First-principles data

crystal, symmetry, system, method, remark, result
rupture of the Si–N linkage of Si(NHSiH3)2F–NHSiH3 (a molecular model of silicon nitride) by HF and H3O⁺ acting together in water, -, "3 more waters included explicitly, 1 mol dm⁻³ etchant with its components already associated, proceeds associatively", PBE0-D3(BJ)/SMD//B3LYP-D4, this method missed its lab check, "Gibbs energy of the second intermediate relative to the separated reactants (adduct, 25 °C) -14.4 kJ/mol"
a-In-Zn-O (cation ratio In:Zn = 2:1), -, "O atom (bonded to 4 In and 1 Zn; 3.48 Å from the defect) at interstitial H (charge +1; as a hydroxyl; nearest metals In at 2.6 Å, In at 2.6 Å, In at 2.6 Å, In at 2.7 Å and Zn at 2.8 Å)", LAK on r2SCAN geometries, such values missed their lab check; a learned potential made the glass; includes a lasting rearrangement of the glass, quadrupole coupling C_Q of ¹⁷O -1.76 MHz
nitrogen substituting for oxygen together with added fluorine near the amorphous SiO2/amorphous InGaZnO4 interface, -, 6.5 Å from interface 1 on the amorphous InGaZnO4 side, r2SCAN, one site in one model; its depth differs with its charge; not checked against measurements, binding energy (positive if bound) relative to interstitial F 5.1 Å into the amorphous InGaZnO4 (Fermi level at the CBM of amorphous InGaZnO4) 0.36 eV
Zr on Si's site near the interface of orthorhombic Hf0.5Zr0.5O2(100) on amorphous SiO2, -, "5.9 Å into the amorphous SiO2 from interface 1, at a site bonded to 4 O, Fermi level at the VBM of orthorhombic Hf0.5Zr0.5O2, against hcp Zr and Si", r2SCAN, one site in one model; not checked against measurements, formation energy (charge 0) -1.50 eV
amorphous oxide with a metal composition of In:Ga:Zn = 2:3:1, -, "O atom (bonded to 2 In and 1 Ga; 3.45 Å from the defect) at an O vacancy holding one H (charge +1; as H on metal; the missing O was bonded to 2 In and 2 Ga; nearest metals Ga at 1.9 Å, Ga at 2.4 Å, In at 2.4 Å, In at 2.8 Å and In at 3.4 Å)", r2SCAN, "not checked against measurements; a learned potential made the glass; without the cell's charged background, about 0.2 eV higher per unit of positive charge; with the core hole its sign may differ", initial-state O 1s binding-energy shift (relative to its element's mean in the defect-free film) -0.42 eV; initial-state O 1s binding-energy shift (relative to the same atom without the defect) -0.05 eV
beta-gallia, C2/m, "Li–Ti complex (Li_Ga–Ti_Ga), charge +2, spin 3/2, on the Ga site with 4 O at a mean 1.84 Å and the Ga site with 6 O at a mean 2.00 Å, about Cs symmetry, nucleus: Ga with 6 O at 1.93 to 2.06 Å, 4.4 Å from the atom with the most spin, mean of 2 alike", DD-PBE0 on HSE06 geometries, "the ground state is unsure; the sign means little, as η is near 1", quadrupole coupling eQVzz/h of ⁶⁹Ga 10.8 MHz
Σ75 (7-51)[11-2] symmetric tilt grain boundary in rock-salt TaC, -, -, PBEsol + Landauer transport, the same calculation in r2SCAN missed its lab check on pure metals' clean boundaries; a lower structure may exist, specific resistance 1.42 fΩ m²; mean electron reflection probability 60.5 %; Landauer conductance per area 0.4253 ×10¹⁵ S/m²
OH⁻-induced splitting of AlF2(H2O)-OAl(OH)2(H2O) (Al2O3 model cluster) at its Al–O bond under aqueous conditions, -, "1 M etchant, +3 explicit H2O, hydrolytic cleavage", B3LYP-D4/C-PCM, "this method missed its lab check; the metal has fewer neighbors than in many solids, so may react far more easily than its film; the metal may hold too few waters; ωB97M-V's barriers on metals are below measured ones; forms with a further bridge, which can be much lower, were left out", Gibbs energy rise at 25 °C (between the two points that set ωB97M-V's barrier) 8.8 kJ/mol